Computed values

* low-k organosilicate glass (SiCOH) with a 1:1 CH3:Si ratio (Si22C22O33H66 supercell), reaction Si-O + H2S → Si-SH + H-O of one molecule with one Si-O bond, at one 1.63 Å bond picked for a low transition state, with the attacked Si bonded to 3 O and 1 C, and the leaving O to 2 Si at an angle of 132° to the bond: rev-vdW-DF2 on r2SCAN+rVV10 geometries (remark: barely checked against measurements; the glass is a bond-switching model; probably about 0.2 eV too low, to judge by coupled cluster on molecules) transition-state energy (relative to the free gas and the empty glass) 1.26 eV, activation barrier (from the molecule's lowest state beside the bond) 1.63 eV
* Zn substituting for Ta in amorphous Ta39Al14N47, mean over sites: PBEsol on r2SCAN geometries (remark: not checked against measurements; a learned potential made the glass) substitution energy (against bulk Zn and bulk Ta) 2.16 eV
* hydroxylated α-Al2O3(0001) with a bridging OH density of 15.3 nm⁻², band of the O-H stretch of OH bonded to two Al (the higher in wavenumber of 2 such; 3 modes per cell) at the reacting site before the step O-H* + Si(nPr)Cl3 → O-Si(nPr)Cl2* + HCl, 1.4 nm² cell: GGA-PBEsol (remark: such values missed their lab check in r2SCAN+rVV10) harmonic wavenumber (intensity-weighted mean) 3757 cm-1
* zinc-blende GaP (space group F-43m), Ge on P's site, charge 0, spin 1/2, about C1 symmetry, nucleus: P with 4 Ga at 2.36 to 2.39 Å, 3.8 Å from the atom with the most spin: HSE06 hybrid DFT (remark: sensitive to the k-mesh) net spin on the atom (in its Voronoi cell) 0.056 electrons, net s spin on the atom (in its PAW sphere) 0.002 electrons, net p spin on the atom (in its PAW sphere) 0.035 electrons
* a-InGaO (In:Ga = 1:5), Ga atom (bonded to 4 O; 3.17 Å from the defect) at interstitial H (charge -1; as H on metal; nearest metals Ga at 1.7 Å, Ga at 1.8 Å, Ga at 2.7 Å, Ga at 3.2 Å and Ga at 3.2 Å): LAK on r2SCAN geometries (remark: such values missed their lab check; a learned potential made the glass; usually not the lowest form at this charge) quadrupole coupling C_Q of ⁷¹Ga -22.5 MHz
* Ir (space group Fm-3m), adsorbed atomic Cl on the (111) surface, unreconstructed, with the B step (close-packed, with a triangular microfacet), on the vicinal (332) surface with terraces 12.5 Å wide, one Cl per 8.1 Å of step, with Cl in the terrace's middle, in an hcp hollow, bonded to 3 Ir of the terrace: GGA-PBEsol height above the unrelaxed terrace 1.86 Å, shortest Cl-Ir distance 2.46 Å
* silicon (100) surface, initially bare with p(2×2) buckled dimers, with 13.5 × 10¹⁴ I atoms/cm² adsorbed, reaction I(g) → I(surface), 1.18 nm² cell: HSE06//r2SCAN+rVV10 (remark: r2SCAN+rVV10 missed its lab check on metals; a rebuilt layer, which a real surface needn't reach) mean reaction energy (from zero up to this coverage) -1.82 eV
* a-InGaO (In:Ga = 3:1), 54 In atoms, defect-free, quenched sample 6: r2SCAN meta-GGA (remark: not checked against measurements; a learned potential made the glass) mean initial-state In 1s binding-energy shift (of the 25 bonded to 5 O, relative to the mean of all) 0.08 eV, mean initial-state In 1s binding-energy shift (of the 27 bonded to 6 O, relative to the mean of all) -0.09 eV